[PBEsol] tetragonal Mn4Fe2PtNi3 in #99: elastic stiffness c13 = 193.1 GPa, elastic stiffness c33 = 226.8 GPa, elastic stiffness c44 = 138.3 GPa, highest spin moment of any atom = 3.125 Bohr magnetons, Poisson's ratio (Voigt–Reuss–Hill average) = 0.367
[rVV10] tetragonal MnFeS2 in #115 (remark: doubtful): elastic stiffness c13 = 18.29 GPa, elastic stiffness c33 = 32.36 GPa, elastic stiffness c44 = 10.39 GPa, highest spin moment of any atom = 2.882 Bohr magnetons, Poisson's ratio (Voigt–Reuss–Hill average) = 0.240
[PBEsol] Mn4Co3Ni in P4/mmm: elastic stiffness c13 = 152.0 GPa, elastic stiffness c33 = 293.9 GPa, elastic stiffness c44 = 133.2 GPa, highest spin moment of any atom = 3.135 Bohr magnetons, Poisson's ratio (Voigt–Reuss–Hill average) = 0.284, vL (polycrystal) = 6.393 km s⁻¹
[PBEsol] tetragonal MnFeHfSi2 in #119: elastic stiffness c13 = 138.0 GPa, elastic stiffness c33 = 291.5 GPa, elastic stiffness c44 = 98.00 GPa, highest spin moment of any atom = 1.906 Bohr magnetons, Poisson's ratio (Voigt–Reuss–Hill average) = 0.305, vL (polycrystal) = 6.003 km s⁻¹
[PBEsol] tetragonal RhNi4 in #87: elastic stiffness c13 = 192.5 GPa, elastic stiffness c33 = 323.3 GPa, elastic stiffness c44 = 152.0 GPa, highest spin moment of any atom = 0.729 Bohr magnetons, Poisson's ratio (Voigt–Reuss–Hill average) = 0.300, vL (polycrystal) = 6.161 km s⁻¹
[PBEsol] trigonal Co2BiO6 in #162: elastic stiffness c13 = 87.57 GPa, elastic stiffness c33 = 151.2 GPa, elastic stiffness c44 = 83.83 GPa, highest spin moment of any atom = 0.533 Bohr magnetons, Poisson's ratio (Voigt–Reuss–Hill average) = 0.265, vL (polycrystal) = 5.737 km s⁻¹
[PBEsol] trigonal Ca2PbBr6 in #162: elastic stiffness c13 = 21.93 GPa, elastic stiffness c33 = 31.14 GPa, elastic stiffness c44 = 13.60 GPa, Poisson's ratio (Voigt–Reuss–Hill average) = 0.341, vL (polycrystal) = 3.038 km s⁻¹, polycrystalline shear wave velocity = 1.494 km s⁻¹
[rVV10] hexagonal YHBrI in #186: elastic stiffness c13 = 9.88 GPa, elastic stiffness c33 = 36.51 GPa, elastic stiffness c44 = 7.60 GPa, Poisson's ratio (Voigt–Reuss–Hill average) = 0.262